crystal, system, functional, remark, total electron-impact ionization cross section at 50 eV [Å²], total electron-impact ionization cross section at 70 eV [Å²], total electron-impact ionization cross section at 100 eV [Å²], total electron-impact ionization cross section at 200 eV [Å²], total electron-impact ionization cross section at 500 eV [Å²], total electron-impact ionization cross section at 1000 eV [Å²]
gaseous HfH2F, name: fluorodihydridohafnium, binary-encounter-Bethe (BEB) theory on G0W0 levels//ωB97X-D3(BJ), not checked against measurements; a structure keeps a stray imaginary mode, 6.81, 7.06, 6.83, 5.47, 3.28, 2.01
gaseous GeH, name: germylidyne radical, binary-encounter-Bethe (BEB) theory on G0W0 levels//ωB97X-D3(BJ), not checked against measurements, 5.05, 4.78, 4.24, 2.95, 1.57, 0.911
gaseous Ni(CO)2(thf), name: dicarbonyl(tetrahydrofuran)nickel, binary-encounter-Bethe (BEB) theory on G0W0 levels//ωB97X-D3(BJ), not checked against measurements, 21.0, 23.1, 23.4, 20.2, 12.8, 8.09
gaseous Zr(MeCp)Me, name: methyl(methylcyclopentadienyl)zirconium, binary-encounter-Bethe (BEB) theory on G0W0 levels//ωB97X-D3(BJ), not checked against measurements, 24.6, 25.3, 24.0, 18.5, 10.6, 6.40
gaseous Hf(NEtMe)2, name: bis(ethylmethylamido)hafnium, binary-encounter-Bethe (BEB) theory on G0W0 levels//ωB97X-D3(BJ), not checked against measurements, 28.9, 29.8, 28.5, 22.1, 12.8, 7.70
gaseous GeCl, name: chlorogermylidyne radical, binary-encounter-Bethe (BEB) theory on G0W0 levels//ωB97X-D3(BJ), not checked against measurements, 7.70, 7.62, 6.99, 5.11, 2.81, 1.66
gaseous Sn(dmae)2, name: bis(2-dimethylaminoethoxo)tin, binary-encounter-Bethe (BEB) theory on G0W0 levels//ωB97X-D3(BJ), not checked against measurements, 35.1, 37.0, 36.0, 28.5, 16.7, 10.1
gaseous GaMe(OiPr), name: isopropoxo(methyl)gallium, binary-encounter-Bethe (BEB) theory on G0W0 levels//ωB97X-D3(BJ), not checked against measurements, 16.2, 17.2, 16.9, 13.7, 8.29, 5.14
gaseous LuH2, name: lutetium dihydride, binary-encounter-Bethe (BEB) theory on G0W0 levels//ωB97X-D3(BJ), not checked against measurements, 6.36, 6.44, 6.17, 5.05, 3.38, 2.31
gaseous CrCp, name: (cyclopentadienyl)chromium, binary-encounter-Bethe (BEB) theory on G0W0 levels//ωB97X-D3(BJ), not checked against measurements, 17.2, 18.0, 17.5, 14.1, 8.44, 5.17
gaseous IrCp(C2Me2), name: (2-butyne)(cyclopentadienyl)iridium, binary-encounter-Bethe (BEB) theory on G0W0 levels//ωB97X-D3(BJ), not checked against measurements, 30.4, 31.5, 30.2, 23.6, 13.7, 8.29
gaseous PH(NH2), name: amidohydridophosphorus, binary-encounter-Bethe (BEB) theory on G0W0 levels//ωB97X-D3(BJ), not checked against measurements; a structure keeps a stray imaginary mode, 7.08, 7.22, 6.81, 5.18, 2.95, 1.76